First-principles data

| formula | space group | system | method | remark | result |
|---|---|---|---|---|---|
| beta-silicon nitride | - | Er_Si defect | DD-RSH-CAM | this charge state isn't settled | closest erbium–nitrogen distance, charge state -1 2.10 Å; Er dopant offset from the lattice site at q = -1 0.17 Å |
| InAl7N8 | Cm | Er on Al's site, an ordered alloy, on the 2a site with 4 N neighbours at a mean 1.91 Å | DD-RSH-CAM | - | closest erbium–nitrogen distance, charge state +1 2.16 Å; Er dopant offset from the lattice site at q = +1 0.09 Å; closest erbium–nitrogen distance, charge state 0 2.16 Å; Er dopant offset from the lattice site at q = 0 0.05 Å |